Within transition-state theory on HSE06-D3(BJ)//r2SCAN+rVV10, the reaction [C6H5N]H* + AlMe3 → [C6H5N]AlMe2* + CH4 (AlMe3 = trimethylaluminium) at a full inhibitor layer of aniline (bound by aniline + OH* → C6H6N* + H2O; 4.5 per nm²) on OH-terminated amorphous Al2O3 (7.2 OH nm⁻²) (1.11 nm² cell, gas at 10 Pa) (remark: not checked against measurements; one patch of a glass that a learned potential made; the slab has a lower form; with estimated vibrations) is found to have a log10(r_net / s⁻¹) per site at 150 °C, competing reactions neglected of -22.9, a log10(r_net / s⁻¹) per site at 250 °C, competing reactions neglected of -19.2 and a log10(r_net / s⁻¹) per site at 350 °C, competing reactions neglected of -16.7. a one-monolayer-thick SnS nanosheet adopting the SnS structure type (at +2% strain along the armchair axis with the other axis held, relaxed from a polar start) was studied in HSE06 on r2SCAN+rVV10 geometries (remark: not checked against measurements), where its 2D in-plane polarisation equals 364 pC/m and its effective charge from the dipole moment per metal atom divided by its polar displacement equals 4.2 e. Within LAK + Landauer transport, an asymmetric Σ9 (771)/(-5-57) grain boundary in FCC Cu with tilt axis [1-10] (remark: the same calculation in r2SCAN missed its lab check; a lower structure may exist; may depend on the cell's size) is found to have an AR of 0.217 fΩ m², an electron reflection coefficient R (mean), (771) side incidence of 21.7 %, an electron reflection coefficient R (mean), (-5-57) side incidence of 18.0 % and a Landauer conductance per unit cross-sectional area of 0.9147 ×10¹⁵ S/m². Within DD-RSH-CAM, substitutional Cl (ClSi) in diamond cubic Si is found to have a q_min (lowest stable charge state) of 0.00 e. An O atom (neighbours Zn at 1.86 Å (which has 2 O), Zn at 2.00 Å (4 O), Zn at 2.01 Å (4 O), Zn at 2.04 Å (4 O); 2.8 Å from the defect) at an O vacancy (charge +1; the missing O was bonded to 1 Ga and 2 Zn; nearest metals Zn at 1.8 Å, Ga at 1.8 Å, Zn at 2.3 Å, Zn at 2.6 Å and Zn at 3.2 Å) in InGaZnO4 with an amorphous structure was studied in r²SCAN (remark: not checked against measurements; a learned potential made the glass; it may ionize in a larger cell; this form is never the stable one in HSE06), where its contact hyperfine parameter for O-17 equals -42.2 MHz, its smallest-magnitude principal value of the ¹⁷O hyperfine tensor equals -28.2 MHz, its intermediate-magnitude principal value of the ¹⁷O hyperfine tensor equals -28.7 MHz and its largest-magnitude ¹⁷O A-tensor principal component equals -69.7 MHz. Within rev-vdW-DF2//r2SCAN+rVV10, the reaction Cd* + F* + CH4(g) → Cd(CH3)* + HF(g) at a top Cd atom (originally bonded to 7 F) on (111) CdF2 (1.50 nm² cell) (remark: not checked against measurements; a state may be metastable) is found to have a reaction energy of ligand uptake of 1.90 eV. Within ωB97M-V/C-PCM//B3LYP-D4, aqueous germanium–germanium bond oxidation in the GeF3–GeH3 cluster model of Ge with HO2⁻ as the oxidant (3 further explicit waters, etchant at 1 mol/L, multistep oxidation) (remark: this method missed its lab check) is found to have a free energy of the pre-reaction complex with respect to the isolated reactants at 25 °C of 48.3 kJ mol⁻¹, a Gibbs free energy of the first intermediate (adduct) relative to the separated reactants at 25 °C of -62.3 kJ mol⁻¹, a Gibbs free energy change from the separated reactants to the second intermediate, an adduct, at 25 °C of -53.1 kJ mol⁻¹, a ΔG(separated reactants → TS3, 25 °C) for Ge–O cleavage coupled with 2 H transfers of -13.9 kJ mol⁻¹, a relative Gibbs energy of intermediate 3 (adduct, 25 °C, separated reactants = 0) of -78.4 kJ mol⁻¹ and a Gibbs free energy of the fourth intermediate (adduct) relative to the separated reactants at 25 °C of 1.3 kJ mol⁻¹. Within rev-vdW-DF2, CF2 on Ru(0001) bearing a (2×2) quarter layer of O at hcp sites (coverage 0.99 per nm², reacted: split into CF (on Ru) and F (on Ru), 1 C-F bond opened) (remark: not checked against measurements; other products may be lower) is found to have a reactive adsorption energy E_ads vs. gas-phase adsorbate (more negative = stronger binding) of -3.22 eV. Within r²SCAN, an O atom (bonded to 2 In and 2 Zn; 3.32 Å from the defect) at interstitial H (charge -1; as a hydroxyl; nearest metals In at 2.5 Å, In at 2.6 Å, Zn at 2.6 Å, Zn at 2.7 Å and In at 2.9 Å) in a-In–Ga–Zn–O with cation ratio In:Ga:Zn = 5:1:6 (remark: such values missed their lab check; a learned potential made the glass; it may ionize in a larger cell; metals trap two of the electrons, and in HSE06 such forms are almost never as stable as charge +1; includes a lasting rearrangement of the glass; the sign means little, as η is near 1) is found to have a ¹⁷O quadrupole coupling constant (C_Q) of 2.66 MHz and an asymmetry parameter of the nuclear quadrupole interaction of 0.93. Within ωB97M-V//ωB97X-D3(BJ), the gas-phase dissociation TaH2Cl2 → TaH2Cl + Cl (remark: not checked against measurements) is found to have a 0 K bond dissociation energy of 5.03 eV. Within B2GP-PLYP-D3(BJ)//ωB97X-D3(BJ), dissociative ionization of gaseous Mo(CO)5(PH3) by electron impact to give Mo(CO)4(PH3) + CO⁺ + 2 e⁻ (remark: not checked against measurements) is found to have a minimum energy thermochemically required for the reaction at 0 K of 15.81 eV. Within B2GP-PLYP-D3(BJ)//ωB97X-D3(BJ), the gas-phase dissociation Zr(NMe2)(OH) → Zr(NMe2) + OH (remark: not checked against measurements; a ground state's spin is unsure) is found to have a 0 K bond dissociation energy of 5.45 eV. Within HSE06 + transition-state theory with a kT/h prefactor, an unsaturated bond on a Ga atom bonded to three As atoms, close to the interface of HfO2 on GaAs(110) (1.0 Å into the GaAs from interface 1, the upper (110) face of GaAs against HfO2, total charge 0, reaction: Ga• + H2 → Ga-H + H) (remark: one path at one site in one model; the H2 is bound to the site; the released atom ends up bonded, not free; an end point may not be fully relaxed; the products have a lower arrangement; not checked against measurements) is found to have a log10 of the ZPE-corrected reverse rate constant in s⁻¹ at 125 °C of 8.3 and a log10 of the ZPE-corrected reverse rate constant in s⁻¹ at 400 °C of 10.4. the reaction 2 Ni(CO)4(g) + 1/2 Si2H6(g) → Ni2Si(s) + 8 CO(g) + 3/2 H2(g) was studied in optB88-vdW//rev-vdW-DF2 (remark: this method missed its lab check, putting depositions too far uphill), where its ΔE_elec of reaction equals 3.86 eV, its Gibbs free energy of reaction at 200 °C and 1 bar partial pressure of each gas equals -0.96 eV, its Gibbs free energy of reaction at 300 °C and 1 bar partial pressure of each gas equals -1.88 eV and its Gibbs free energy of reaction at 400 °C and 1 bar partial pressure of each gas equals -2.78 eV. the reaction Mo(CH2CHCH2)Cp(CO)2* → Mo(cyclo[CCHCHCHCH])(CH2CHCH2)(CO)2* + H* on Mo(110) precovered with 2.9 CH2CHCH2 per nm² (1.75 nm² cell) was studied in rev-vdW-DF2 (remark: this method missed its lab check on clean surfaces' barriers; the layer rearranges into a higher form than its reference, and a lower one may exist; the search may have missed a lower arrangement of the layer), where its saddle-point energy with respect to the gaseous reactant equals -1.38 eV and its ΔΔE_TS (covered − clean, each vs. gas phase) equals 2.85 eV. Within HSE06 on r2SCAN geometries, an In atom (neighbours O at 2.00, 2.05, 2.08 and 2.10 Å; nearest metal Ga at 3.39 Å; 3.41 Å from the defect) at interstitial H (charge 0; as H on metal; nearest metals Zn at 1.7 Å, Ga at 3.0 Å, Zn at 3.4 Å, In at 3.4 Å and In at 3.5 Å) in amorphous In-Ga-Zn oxide (In:Ga:Zn = 2:1:2) (remark: a learned potential made the glass; the structure isn't a minimum in HSE06; this method's Ga and In couplings were 30 to 70% too small in two measured radicals; the isotropic part lacks core polarization; this form is never the stable one in HSE06) is found to have an isotropic hyperfine constant A_iso of ¹¹⁵In of -21.6 MHz, a ¹¹⁵In hyperfine interaction along the principal axis of weakest coupling of -20.9 MHz, a second-strongest principal hyperfine coupling to the indium-115 nucleus of -21.5 MHz and a ¹¹⁵In hyperfine interaction along the principal axis of strongest coupling of -22.3 MHz.